{"compound": "monoclinic HfO2", "space_group": "P21/c", "system": "O–H defect pair (O_i–H_i), total magnetic moment 1 μB for q = -2 and 0 μB for q = -3, metastable configuration at q = -3", "method": "r2SCAN meta-GGA", "remark": "one charge is never the lowest (negative U); the pair isn't bound at some charges; such energies were too low in their lab check", "vertical photoionization energy (electron release from charge -3) [eV]": 4.07}
{"compound": "cubic Y2O3", "space_group": "Ia-3", "system": "Co replacing Y (CoY), Y site with 6 O ligands, mean bond length 2.28 Å, net spin moment 3 μB when the charge is +1 and 4 μB when it is 0, metastable geometry at charge +1", "method": "HISS", "remark": "the same atoms are lower as another defect; the host also self-traps holes; such values missed their lab check", "vertical photoionization energy (hole release from charge +1) [eV]": 2.14}
{"compound": "diamond cubic Si", "space_group": "Fd-3m", "system": "Al on Si's site next to Te on Si's site, net spin 0 μB at charge +1 and 1 μB at charge 0", "method": "HISS", "remark": "depends on the cell's size; such values missed their lab check", "vertical photoionization energy (electron release from charge 0) [eV]": 0.10, "vertical emission energy if radiative (hole capture at charge 0) [eV]": 1.32, "vertical photoionization energy (hole release from charge +1) [eV]": 1.38}
{"compound": "quartz (SiO2)", "space_group": "P3221", "system": "Ge–C defect pair (GeSi–CSi), spin state with total moment 0 μB for defect charge 0 and 1 μB for defect charge -1", "method": "r2SCAN meta-GGA", "remark": "one charge is never the lowest (negative U); such energies were too low in their lab check", "vertical photoionization energy (electron release from charge -1) [eV]": 3.46, "vertical emission energy if radiative (hole capture at charge -1) [eV]": 3.15}
{"compound": "sinoite (Si2N2O)", "system": "P replacing Si (PSi), spin state with total moment 0 μB for defect charge -1 and 1 μB for defect charge -2", "method": "DD-r²SCAN", "remark": "it has rearranged away from the named sites; one charge is never the lowest (negative U); such values missed their lab check", "vertical photoionization energy (electron release from charge -2) [eV]": 3.52, "vertical emission energy if radiative (hole capture at charge -2) [eV]": 4.53}
{"compound": "beta-Ga2O3", "space_group": "C2/m", "system": "Se on O's site, on the O site with 4 Ga neighbours at a mean 2.01 Å, net spin 0 μB at charge +6 and 1 μB at charge +5", "method": "HISS", "remark": "it has rearranged away from the named sites; one charge is never the lowest (negative U); an unsure charge correction; the host also self-traps holes; such values missed their lab check", "vertical photoionization energy (hole release from charge +6) [eV]": 4.22}
{"compound": "monoclinic ZrO2", "space_group": "P21/c", "system": "Tc replacing Zr (TcZr), total magnetic moment 2 μB for q = -3 and 1 μB for q = -4, metastable configuration at q = -3", "method": "r2SCAN meta-GGA", "remark": "one charge is never the lowest (negative U); such energies were too low in their lab check", "vertical photoionization energy (electron release from charge -4) [eV]": 1.59}
{"compound": "4H-SiC", "space_group": "P63mc", "system": "O–N defect pair (OC–NC), hexagonal and quasi-cubic C sites, net spin 0 μB at charge +1 and 1 μB at charge 0, metastable configuration at charge +1", "method": "DD-r²SCAN", "remark": "one charge is never the lowest (negative U); such values missed their lab check", "vertical photoionization energy (electron release from charge 0) [eV]": 1.52, "vertical emission energy if radiative (hole capture at charge 0) [eV]": 1.98}
{"compound": "anatase TiO2", "space_group": "I41/amd", "system": "N replacing O (NO), total magnetic moment 1 μB for q = +2 and 0 μB for q = +1, metastable configuration at q = +1", "method": "HSE06 hybrid DFT", "remark": "one charge is never the lowest (negative U); it has rearranged away from the named sites; a lower electronic state was found; such energies were too low in their lab check", "vertical photoionization energy (electron release from charge +1) [eV]": 2.17}
{"compound": "c-In2O3", "system": "vacancy–Zn defect pair (VIn–ZnIn), 6-fold O-coordinated In site (mean distance 2.18 Å) and 6-fold O-coordinated In site (mean distance 2.19 Å), total magnetic moment 2 μB for q = 0 and 1 μB for q = -1", "method": "r2SCAN meta-GGA", "remark": "such energies were too low in their lab check", "vertical photoionization energy (electron release from charge -1) [eV]": 1.44}
{"compound": "ordered Hf0.5Zr0.5O2", "space_group": "Pc", "system": "vacancy–Mg defect pair (VO–MgHf), at an O site coordinated by 2 Hf and 1 Zr (mean distance 2.11 Å), magnetic moment 1 μB in charge state +1 and 0 μB in charge state 0", "method": "HISS", "remark": "one charge is never the lowest (negative U); the host also self-traps holes; such values missed their lab check", "vertical photoionization energy (hole release from charge +1) [eV]": 2.84}
{"compound": "hexagonal La2O3", "space_group": "P-3m1", "system": "N replacing O (NO), spin state with total moment 0 μB for defect charge +5 and 1 μB for defect charge +4", "method": "HSE06 hybrid DFT", "remark": "an unsure charge correction; the host also self-traps holes; such energies were too low in their lab check", "vertical photoionization energy (hole release from charge +5) [eV]": 2.57}
{"compound": "zinc-blende GaAs", "space_group": "F-43m", "system": "Be on Ga's site next to a vacancy of As, net spin 0 μB at charge 0 and 1 μB at charge -1, in a metastable form at charge 0", "method": "DD-r²SCAN", "remark": "one charge is never the lowest (negative U); such values missed their lab check", "vertical photoionization energy (electron release from charge -1) [eV]": 0.68, "vertical emission energy if radiative (hole capture at charge -1) [eV]": 0.67}
{"compound": "tetragonal rutile SnO2", "system": "P replacing O (PO), total magnetic moment 0 μB for q = +7 and 1 μB for q = +6, metastable configuration at q = +6", "method": "HISS", "remark": "it has rearranged away from the named sites; one charge is never the lowest (negative U); an unsure charge correction; such values missed their lab check", "vertical photoionization energy (electron release from charge +6) [eV]": 2.95, "vertical emission energy if radiative (hole capture at charge +6) [eV]": 1.10}